Task: estimate the ωB97X-D3(BJ) result for gaseous ZnHF⁺ (doublet, cation of: fluorohydridozinc).
Answer: Hirshfeld charge on the Zn atom 1.00 e, Hirshfeld charge on the H atom 0.26 e, Hirshfeld charge on the F atom -0.26 e, Hirshfeld spin population on the Zn atom 0.26, Hirshfeld spin population on the H atom 0.70 and Hirshfeld spin population on the F atom 0.04

Q: What does ωB97X-D3(BJ) give for gaseous ZnH(OiPr)⁺ (doublet, cation of: hydrido(isopropoxo)zinc)?
A: The Hirshfeld charge on the Zn atom is 0.64 e, the Hirshfeld charge on the lone H on the central Zn is -0.07 e, the Hirshfeld charge on the isopropoxo ligand is 0.43 e, the Hirshfeld spin population on the Zn atom is 0.03, the Hirshfeld spin population on the lone H on the central Zn is 0.00 and the Hirshfeld spin population on the isopropoxo ligand is 0.98.

Task: estimate the ωB97X-D3(BJ) result for gaseous Zn(NH2)2 (name: diamidozinc).
Answer: Hirshfeld charge on the Zn atom 0.53 e and Hirshfeld charge on each amido ligand -0.27 e

Q: What does ωB97X-D3(BJ) give for gaseous ZnMe(OSiMe3)⁺ (doublet, cation of: methyl(trimethylsiloxo)zinc)?
A: The Hirshfeld charge on the Zn atom is 0.63 e, the Hirshfeld charge on the methyl ligand is -0.11 e, the Hirshfeld charge on the trimethylsiloxo ligand is 0.48 e, the Hirshfeld spin population on the Zn atom is 0.01, the Hirshfeld spin population on the methyl ligand is 0.00 and the Hirshfeld spin population on the trimethylsiloxo ligand is 1.

Q: What does ωB97X-D3(BJ) give for gaseous ZnH(SiH3)⁺ (doublet, cation of: hydrido(silyl)zinc)?
A: The Hirshfeld charge on the Zn atom is 0.59 e, the Hirshfeld charge on the lone H on the central Zn is -0.02 e, the Hirshfeld charge on the silyl ligand is 0.43 e, the Hirshfeld spin population on the Zn atom is 0.27, the Hirshfeld spin population on the lone H on the central Zn is 0.18 and the Hirshfeld spin population on the silyl ligand is 0.55.

Q: What does ωB97X-D3(BJ) give for gaseous ZnEt2(PMe3)⁺ (doublet, cation of: diethyl(trimethylphosphine)zinc)?
A: The Hirshfeld charge on the Zn atom is 0.45 e, the least positive Hirshfeld charge on one ethyl ligand is -0.13 e, the most positive Hirshfeld charge on one ethyl ligand is 0.17 e, the Hirshfeld charge on the trimethylphosphine ligand is 0.52 e, the Hirshfeld spin population on the Zn atom is 0.11 and the lowest Hirshfeld spin population on one ethyl ligand is 0.07.

Task: estimate the ωB97X-D3(BJ) result for gaseous ZnCl(dmae)⁻ (doublet, anion of: chloro(2-dimethylaminoethoxo)zinc).
Answer: Hirshfeld charge on the Zn atom 0.07 e, Hirshfeld charge on the Cl atom -0.51 e, Hirshfeld charge on the 2-dimethylaminoethoxo ligand -0.57 e, Hirshfeld spin population on the Zn atom 0.77, Hirshfeld spin population on the Cl atom 0.08 and Hirshfeld spin population on the 2-dimethylaminoethoxo ligand 0.15

Q: What does ωB97X-D3(BJ) give for gaseous Zn(OH)(dmap) (name: (1-dimethylamino-2-propoxo)(hydroxo)zinc)?
A: The Hirshfeld charge on the Zn atom is 0.52 e, the Hirshfeld charge on the hydroxo ligand is -0.35 e and the Hirshfeld charge on the 1-dimethylamino-2-propoxo ligand is -0.17 e.

Q: What does ωB97X-D3(BJ) give for gaseous ZnEt(OiPr) (name: ethyl(isopropoxo)zinc)?
A: The Hirshfeld charge on the Zn atom is 0.53 e, the Hirshfeld charge on the ethyl ligand is -0.20 e and the Hirshfeld charge on the isopropoxo ligand is -0.33 e.

Q: What does ωB97X-D3(BJ) give for gaseous ZnEt(NiPr2)⁻ (doublet, anion of: (diisopropylamido)(ethyl)zinc) (remark: the ion is at best metastable)?
A: The Hirshfeld charge on the Zn atom is 0.07 e, the Hirshfeld charge on the ethyl ligand is -0.44 e, the Hirshfeld charge on the diisopropylamido ligand is -0.63 e, the Hirshfeld spin population on the Zn atom is 0.63, the Hirshfeld spin population on the ethyl ligand is 0.15 and the Hirshfeld spin population on the diisopropylamido ligand is 0.22.

Q: What does ωB97X-D3(BJ) give for gaseous Zn(acac) (name: (acetylacetonato)zinc)?
A: The Hirshfeld charge on the Zn atom is 0.29 e, the Hirshfeld charge on the acetylacetonato ligand is -0.29 e, the Hirshfeld spin population on the Zn atom is 0.90 and the Hirshfeld spin population on the acetylacetonato ligand is 0.10.

Q: What does ωB97X-D3(BJ) give for gaseous ZnCl2(CO) (name: carbonyldichlorozinc)?
A: The Hirshfeld charge on the Zn atom is 0.50 e, the Hirshfeld charge on each Cl atom is -0.31 e and the Hirshfeld charge on the carbonyl ligand is 0.12 e.

Task: estimate the ωB97X-D3(BJ) result for gaseous ZnEt(OSiH3)⁺ (doublet, cation of: ethyl(siloxo)zinc).
Answer: Hirshfeld charge on the Zn atom 0.79 e, Hirshfeld charge on the ethyl ligand 0.44 e, Hirshfeld charge on the siloxo ligand -0.22 e, Hirshfeld spin population on the Zn atom 0.19, Hirshfeld spin population on the ethyl ligand 0.74 and Hirshfeld spin population on the siloxo ligand 0.06

Task: estimate the ωB97X-D3(BJ) result for gaseous ZnEt2(thf)⁺ (doublet, cation of: diethyl(tetrahydrofuran)zinc).
Answer: Hirshfeld charge on the Zn atom 0.54 e, least positive Hirshfeld charge on one ethyl ligand -0.06 e, most positive Hirshfeld charge on one ethyl ligand 0.18 e, Hirshfeld charge on the tetrahydrofuran ligand 0.34 e, Hirshfeld spin population on the Zn atom 0.12 and lowest Hirshfeld spin population on one ethyl ligand 0.18

Task: estimate the ωB97X-D3(BJ) result for gaseous ZnCp2 (name: bis(cyclopentadienyl)zinc).
Answer: Hirshfeld charge on the Zn atom 0.49 e, least positive Hirshfeld charge on one cyclopentadienyl ligand -0.29 e and most positive Hirshfeld charge on one cyclopentadienyl ligand -0.20 e

Q: What does ωB97X-D3(BJ) give for gaseous Zn(SiCl3)Cl⁻ (doublet, anion of: chloro(trichlorosilyl)zinc)?
A: The Hirshfeld charge on the Zn atom is 0.04 e, the Hirshfeld charge on the trichlorosilyl ligand is -0.56 e, the Hirshfeld charge on the lone Cl on the central Zn is -0.48 e, the Hirshfeld spin population on the Zn atom is 0.70, the Hirshfeld spin population on the trichlorosilyl ligand is 0.23 and the Hirshfeld spin population on the lone Cl on the central Zn is 0.07.